First-principles data

Q: What does r2SCAN ΔSCF on r2SCAN+rVV10 geometries give for a surface Ga atom (bonded to 3 O, and to O of the adsorbate; 1.3 Å below the adsorbate-free surface's top heavy atom) beside reacted hexafluoroacetylacetone (enol) (split into C5HF6O2 (on Ga) and H (on O)) on am-InGaZnO4 with a surface OH concentration of 6.9 per nm² (coverage 0.86 × 10¹⁴ cm⁻²) (remark: its lab check passed, but had no case like this; one small patch, and a learned potential made the glass; the surface is metastable, as it has a lower form; other products may be lower)?
A: The Ga 2p3/2 binding energy shift relative to the substrate peak is 0.93 eV, the initial-state component of the Ga 2p3/2 binding energy shift with respect to the substrate line is 0.56 eV and the final-state component of the Ga 2p3/2 CLS (referenced to the substrate line) is 0.37 eV.

Task: estimate the optB88-vdW//r2SCAN+rVV10 result for SiCl4 adsorbed on amorphous SiO2 film surface with an areal OH density of 4.1/nm² (1.45 nm² periodic slab model) (remark: not checked against measurements; one patch of a glass that a learned potential made; the reference surface relaxed to a lower form; the slab has a lower form).
Answer: adsorption energy for molecular (undissociated) adsorption, negative if favorable -0.79 eV